Calculated properties

Formula & Space group & System & Method & Remark & Calculated energy band gap [eV] & expt. \\
\hline
SAt & P-1, no. 2 & - & HSE06+D3(BJ) & - & 1.9 & - \\
BeCd₅Se₂Te₄ & P3m1, no. 156 & - & r²SCAN & - & 0.7 & - \\
Cd2AlNO2 & Cmc21 & - & DD-r2SCANH & - & 2.5 & - \\
zincblende mercury(II) selenide & F-43m, no. 216 & - & HSE06 & - & 0.0 & band gap = 0.0 eV (zero-gap material) \\
MoNiAs & P-62m, no. 189 & - & HSE06 & - & 0.0 & - \\
Al₂O₃ (aluminum(III) oxide) & P6₃/mmc, no. 194 & - & MS-PBEl & - & 4.8 & Al2O3 (phase not stated): band gap = 8.7 eV \\
Hf₅FeS₆ & P-31m, no. 162 & - & PBEsol+DMFT & not the ground state & 0.0 & - \\
MgZrNi₂ & Fm-3m, no. 225 & shear strain of +2.25% between the [001] and [110] directions & PBEsol+SOC & - & 0.0 & - \\
Cs₂KRbS₂ & P-4m2, no. 115 & - & HSE06 & - & 2.8 & - \\
MnCo₂Al & Fm-3m, no. 225 & +2.4% biaxial strain parallel to (111) & OFR2 & - & 0.0 & - \\
ZrSiO₄ (zirconium(IV) silicate) & I4₁/amd, no. 141 & +1% biaxial strain parallel to (110) & PBEsol & - & 4.6 & unstrained ZrSiO4 (body-centred tetragonal, I41/amd): band gap = 6.5 eV (approximate experimental value) \\
LiNbO₂ (lithium niobite) & P6₃/mmc, no. 194 & +2.4% biaxial strain parallel to (11-20) & WC & - & 1.4 & - \\